When trigonal Hg2SeTe (P3m1) is calculated with LDA, the volume is 30.6 Å³/atom. When tetragonal Ti2CuAl (P4/mmm) is calculated with r2SCAN, the volume is 15.1 Å³/atom. When In2PSb (R3m) is calculated with PBE+D3 (remark: doubtful: it includes the strain energy of another functional's geometry), the formation energy is -0.14 eV/atom. When thortveitite (Sc2Si2O7) is calculated with MACE-MPA-0 (machine-learned potential), the formation energy is -3.34 eV/atom. When PdPtSbBi (P3m1) is calculated with PBE (remark: without LO-TO splitting), the highest zone-center phonon frequency is 174 cm-1. When beta-WC ((110) biaxial strain, ε = -1.5%) is calculated with LDA, the density of states within about 0.2 eV of the Fermi level is 0.513 states/eV per atom. We ran r2SCAN on orthorhombic MgSiAs2O8 (Amm2) (ε_[010] = +1%, uniaxial) and found that its longest distance from Si to its first shell of neighbours is 1.863 Å and its mean transverse strain is -0.228 %. When rhombohedral Y2Sc3N5 (R-3m) ((0001) biaxial strain, ε = -4.5%) is calculated with PBE, the lattice constant a is 3.160 Å, the lattice constant c is 41.33 Å, the density is 5.333 g/cm³, the mean distance to the nearest neighbour is 2.277 Å, the shortest distance from N to its first shell of neighbours is 2.245 Å and the longest distance from N to its first shell of neighbours is 2.350 Å.